Computed values

At the r²SCAN with HSE06 band edges level, Co replacing Mg in Mg2ZnP2 (P3m1) (1a site (0, 0, 0), most favorable growth conditions for the defect) (remark: further charges may be stable) shows an energy of formation for net charge +3 with the electron chemical potential at the VBM of 1.01 eV, an energy of formation for net charge +2 with the electron chemical potential at the VBM of 0.84 eV, an energy of formation for net charge +1 with the electron chemical potential at the VBM of 0.96 eV, an energy of formation for net charge 0 with the electron chemical potential at the VBM of 1.07 eV, an energy of formation for net charge -1 with the electron chemical potential at the VBM of 2.19 eV and an energy of formation for net charge -2 with the electron chemical potential at the VBM of 4.18 eV.
At the r²SCAN+rVV10 level, the (100) facet of emplectite BiCuS2 (S termination above S and Bi2Cu2) shows a depth of empty surface states below the conduction band minimum of 0.46 eV and an average surface stress (fxx + fyy)/2 (positive in tension) of 1.2 N/m.
At the HSE06 level, a defect pair of B replacing Ga and Li replacing Ga in wurtzite GaN (P63mc) (remark: the host may rearrange around B_Ga–Li_Ga(+1)) shows a pairing energy for (B_Ga–Li_Ga)^+ formed from B_Ga^0 + Li_Ga^+ (positive = bound) of 0.99 eV.
At the r²SCAN with HSE06 band edges level, Ta replacing Ti in BaTiO3 (C2221) (Wyckoff position 4a (0.03, 0, 0)) (remark: further charges may be stable) shows a transition level ε(+/0) measured from the VBM of 3.47 eV and a donor ionization energy (+/0) of 0.13 eV.
At the r2SCAN level, the (110) facet of BeGeAsP (Cc) (a half-occupied layer of As termination above Be, from the bulk band edges) shows an electron affinity χ of 3.9 eV.
According to r²SCAN+rVV10 with HSE06 band edges, interstitial Li in Pd(NO3)2 (P21/c) (in equilibrium with the phases into which the crystal would decompose) (remark: further charges may be stable) has an energy of formation for net charge +1 with the electron chemical potential at the VBM of 0.83 eV and an energy of formation for net charge 0 with the electron chemical potential at the VBM of 2.53 eV.
At the r2SCAN level, the (001) surface of Sr3Ga3Al (C2/m) (ending in SrGa over SrGa, SrGa and SrGa) shows an electron work function of 2.9 eV.
According to HSE06, the O vacancy in BiZn2VO6 (P-1) (Wyckoff 2i, at 0.44 0.62 0.19 in direct coordinates) has a transition level ε(2+/+) measured from the VBM of 2.50 eV and a transition level ε(2+/+) measured down from the CBM of 1.55 eV.